First-principles data

RPBE gives a supported Nb_3 cluster on the θ-TaN(0001) surface with a complete NH layer in the next N positions (unreacted with the surface) (remark: the same calculation in r2SCAN+rVV10 missed its lab check; rests on an intact structure that is metastable against reacting with the surface; an idealized termination) an energy of the heaped or upright form less the flat-lying form of -0.25 eV.
HSE06+D3(BJ)//r2SCAN+rVV10 predicts that a 6-atom Nb cluster on α-cristobalite SiO2(101) with 4.9 F per nm² (unreacted with the surface) (remark: the same calculation in r2SCAN+rVV10 missed its lab check; may include a change of the surface itself; rests on an intact structure that is metastable against reacting with the surface) has an energy of the heaped or upright form less the flat-lying form of -3.19 eV.
RPBE predicts that 4-atom antimony cluster on the (111) surface of rhodium (unreacted with the surface) (remark: the same calculation in r2SCAN+rVV10 missed its lab check) has an energy of the heaped or upright form less the flat-lying form of 2.71 eV.